Computed values

GaCuPdLa (space group R3m); DFT (r2SCAN); interband ε2 (3 eV) 9.6; interband ε2 (5 eV) 7.0
Al₂InZn₂ (space group I4/mmm); DFT (r2SCAN); mean Bader charge (Zn) -0.93 e; mean Bader charge (In) 0.35 e; mean Bader charge (Al) 0.75 e
Zr₂Se₃ (space group C2/c); DFT (r2SCAN); states at the Fermi level 0.45 per eV per atom
SnRb₂I₃Br (space group Immm); r²SCAN+rVV10; nearest neighbours (Sn–Br) 2.86 Å; nearest neighbours (Sn–I) 3.03 Å; nearest neighbours (Rb–I) 3.59 Å
Eu₂ZnB₂O₆ (space group C2/m); DFT (r2SCAN); field gradient Vzz (Eu) 8.35 ×10²¹ V/m²; field gradient's asymmetry (Eu) 0.33; quadrupole coupling size (Eu) 182 MHz; highest NQR line (Eu) 53.5 MHz; field gradient Vzz (Zn) 6.54 ×10²¹ V/m²; field gradient's asymmetry (Zn) 0.28
Ba2PtInO6 (space group Fm-3m); DFT (r2SCAN); electrons per atom (filled shells, In 5p) 0.7; band centre from the Fermi level (filled shells, In 5p) -4.56 eV; electrons per atom (filled shells, O 2p) 5.1; band centre from the Fermi level (filled shells, O 2p) -2.53 eV
Sn₅Co₂Sc₄ (space group P2/m); DFT (r2SCAN); elastic constant (C11) 142 GPa; elastic constant (C12) 40.8 GPa; elastic constant (C13) 50.1 GPa; elastic constant (C22) 125 GPa; elastic constant (C23) 52.0 GPa; elastic constant (C33) 151 GPa
Co₂CaGeAs (space group I4mm); DFT (r2SCAN); largest spin moment within a sphere 0.87 μB; best other order less best altermagnet -63 meV per magnetic atom
AlTiSi (space group Cmcm); DFT (r2SCAN); plasma frequency 4.42 eV; rms Fermi velocity 5.57 ×10⁵ m/s; resistivity times mean free path 15.2 ×10⁻¹⁶ Ω m²; lowest plasma frequency 3.26 eV; highest plasma frequency 5.41 eV; resistivity times mean free path along best axis 10.2 ×10⁻¹⁶ Ω m²
NiY₄Te₂Se (space group P2/m); r²SCAN+rVV10; field gradient Vzz (Ni) -6.22 ×10²¹ V/m²; field gradient's asymmetry (Ni) 0.36; quadrupole coupling size (Ni) 24.4 MHz; highest NQR line (Ni) 12.4 MHz; field gradient Vzz (Se) -1.62 ×10²¹ V/m²; field gradient's asymmetry (Se) 0.28
SnPb₂O₄ (space group P4₂/mbc); DFT (r2SCAN); nearest neighbours (Sn–O) 2.05 Å; nearest neighbours (Pb–O) 2.21 Å
MoAs₂ (space group C2/m); DFT (r2SCAN); bulk modulus 150 GPa